With HSE06 ΔSCF on r2SCAN+rVV10 geometries, we obtain for a surface Zn atom (bonded to 2 O and 2 F, and to O of the adsorbate; 2.6 Å below the adsorbate-free surface's top heavy atom) beside reacted acetylacetone (enol) (split into C5H7O2 (on Zn) and H (on O)) on fluorinated ZnO(10-10) (wurtzite) with F at 11.9 per nm² (at a coverage of 0.75/nm²) (remark: its lab check passed, but had no case like this; the surface is metastable, as it has a lower form; other products may be lower) a Zn 2p3/2 chemical shift referenced to the substrate's own Zn 2p3/2 line of 0.69 eV.